Calculated properties

| crystal | symmetry | method | a-axis length [angstrom] | unit cell dimension b [angstrom] | c-axis lattice parameter [angstrom] | calculated density [g/cc] | average nearest-neighbor distance [angstrom] | minimum first-shell distance around C [angstrom] |
|---|---|---|---|---|---|---|---|---|
| orthorhombic Hf2Ti3SiCN3 | Imm2, #44 | DFT-PBEsol | 3.136 | 4.418 | 18.15 | 7.697 | 2.141 | 2.096 |